Simulation summary

According to ωB97X-D3(BJ), gaseous FeCpCl(CO)2⁺ (doublet, cation of: dicarbonylchloro(cyclopentadienyl)iron) has a maximum C–Fe–Cp angle of 125 ° and a Cl–Fe–Cp bond angle of 126 °.